r²SCAN run on NaAg2TlSe2 (P-3m1), (11-20) surface, 6.7 Å film finished: surface energy = 0.45 J/m²
OFR2 run on Sr5CaZn6 (Cmmm, no. 65), (100) face, 8.0 Å film (remark: doubtful: it includes the strain energy of another functional's geometry) finished: surface energy = 0.63 J/m²
DFT-LDA run on Cu4Zn4Al (I4/mmm, no. 139), (110) face, 11.0 Å film (remark: doubtful: it includes the strain energy of another functional's geometry) finished: surface energy = 1.62 J/m²
r2SCAN+SOC run on HfRh6Al5 (Cmmm, no. 65), (010) face, 18.9 Å film (remark: doubtful: it includes the strain energy of another functional's geometry) finished: surface energy = 1.89 J/m²
GGA-PBEsol run on Au5Ag4In2 (Pbam, no. 55), (100) face, 10.5 Å film finished: surface energy = 0.99 J/m²
HSE run on AuSnSb (P2_13, no. 198), (001) face, 10.0 Å film (remark: doubtful: it includes the strain energy of another functional's geometry) finished: surface energy = 0.39 J/m²
OFR2 run on Ca2MgNi2 (Immm, no. 71), (100) face, 6.2 Å film (remark: doubtful: it includes the strain energy of another functional's geometry) finished: surface energy = 1.03 J/m²
r2SCAN+rVV10 run on Co3Pd (I4/mmm, no. 139), (100) face, 5.4 Å film finished: surface energy = 2.52 J/m²
vdW-DF run on LaScPd2Ga2 (P-3m1, no. 164), (10-10) face, 15.4 Å film (remark: doubtful: it includes the strain energy of another functional's geometry) finished: surface energy = 1.31 J/m²
GGA-PBEsol run on α-dimagnesium tricarbide, (100) face, 13.2 Å film finished: surface energy = 1.48 J/m²
r²SCAN run on ZrNi3Ge2 (P6_3/mmc, no. 194), (10-10) face, 6.8 Å film finished: surface energy = 1.98 J/m²
rev-vdW-DF2 run on sodium carbodiimide (C2/m, no. 12), (100) face, 7.1 Å film (remark: doubtful: it includes the strain energy of another functional's geometry) finished: surface energy = 0.73 J/m²